1. CaZnO₂ (Pmmn): HSE06+BSE refractive index at 589 nm with excitons 2.102
2. Zn4Si3GeO12 (P-1): HSE06+BSE refractive index at 589 nm with excitons 2.002
3. Sr₂AlTaO₆ (P4/mmm), initially P4/mmm, polymorph 2: HSE06+BSE refractive index at 589 nm with excitons 2.115
4. SnBi₂ZrO₆ (R3): HSE06+BSE refractive index at 589 nm with excitons 2.874
5. K2NiF4-type Ca2SiO4 (I4/mmm), at 16 GPa: HSE06+BSE refractive index at 589 nm with excitons 1.962; vs measured: Ca2SiO4 (β (larnite), P21/c) at ambient pressure: refractive index = 1.715 (at 589 nm)
6. LaLuAl₂O₆ (P3̄m1), at a pressure of 10 GPa: HSE06+BSE refractive index at 589 nm with excitons 2.002
7. AlGaS₂Se (Cmc2₁): HSE06+BSE refractive index at 589 nm with excitons 2.699
8. CaTl2CdF6 (P4/mmm), at 3 GPa: HSE06+BSE refractive index at 589 nm with excitons 1.874
9. La₂ScGaO₆ (C2/m), with the lattice vectors of La₂ScAlO₆: G0W0+BSE refractive index at 589 nm with excitons 2.209
10. C6N4 (Pm-3m): HSE06+BSE refractive index at 589 nm with excitons 2.153
11. t-ZrO₂, shear strain of +1.5% between the [001] and [110] directions: HSE06+BSE refractive index at 589 nm with excitons 2.352; vs measured: ZrO2 (tetragonal, P42/nmc): refractive index = 2.05 (film, visible region, approximate)
12. ZnAl₂O₄ spinel, uniaxially strained by +1% along [110]: HSE06+BSE refractive index at 589 nm with excitons 1.856; vs measured: unstrained ZnAl2O4 (spinel, Fd-3m): refractive index = 1.805 (at 589 nm, artificial)
13. CdZn₄O₅ (I4/mmm): HSE06+BSE refractive index at 589 nm with excitons 2.339
14. KBa₂O₆I (R3̄), uniaxially strained by +1.6% along [112̄0]: HSE06+BSE refractive index at 589 nm with excitons 1.928
15. Ga₂O₂ClBr (Pmm2): G0W0+BSE refractive index at 589 nm with excitons 1.893
16. Ga₂Hf₂O₇ (C2/m): G0W0+BSE refractive index at 589 nm with excitons 1.994
17. Mg₃ZnO₄ (Cmmm): HSE06+BSE refractive index at 589 nm with excitons 1.854
18. LaAgTiO₄ (P4/nmm), at a pressure of 3 GPa: HSE06+BSE refractive index at 589 nm with excitons 2.295
19. β-PbO (Pbcm), uniaxially strained by +1.6% along [001]: HSE06+BSE refractive index at 589 nm with excitons 2.835; vs measured: unstrained PbO (massicot, Pbcm): refractive index = 2.61 (at 589 nm)
20. YHfNO₂ (I2₁2₁2₁), at a pressure of 10 GPa: HSE06+BSE refractive index at 589 nm with excitons 2.397
21. Sr₄SnGeO₈ (Cmmm): HSE06+BSE refractive index at 589 nm with excitons 2.032
22. cotunnite HfO₂, (001) in-plane biaxial strain of -3%: HSE06+BSE refractive index at 589 nm with excitons 2.348; vs measured: unstrained HfO2 (phase not stated): refractive index = 2.08 (at 480 nm)
23. BeSe (P-3m1), on the lattice of BeS: HSE06+BSE refractive index at 589 nm with excitons 2.602
24. Mg₂SiO₄ (Cmc2₁): HSE06+BSE refractive index at 589 nm with excitons 1.796; vs measured: Mg2SiO4 (olivine): refractive index = 1.651 (at 589 nm, mean index)
25. α-AgGaO2 (R-3m): HSE06+BSE refractive index at 589 nm with excitons 2.517
26. Mg₂Sc₂O₅ (P6₃/mmc), -4.5% strain along the [11̄00] axis, no transverse cell relaxation: HSE06+BSE refractive index at 589 nm with excitons 1.969
27. LaSnSbO6 (P312): HSE06+BSE refractive index at 589 nm with excitons 1.909
28. Sc₂Ga₄AlInO₁₂ (C2), uniaxially strained by +2% along [100]: HSE06+BSE refractive index at 589 nm with excitons 2.013
29. BaZrO₃ (P2₁/m): HSE06+BSE refractive index at 589 nm with excitons 1.885
30. BaTiO3 (Amm2): HSE06+BSE refractive index at 589 nm with excitons 2.451; vs measured: refractive index = 2.395 (orthorhombic, at 589 nm, least principal value)
31. YZrNO₂ (I2₁2₁2₁): HSE06+BSE refractive index at 589 nm with excitons 2.451
32. Na₄AlGa₃O₈ (P1): G0W0+BSE refractive index at 589 nm with excitons 1.688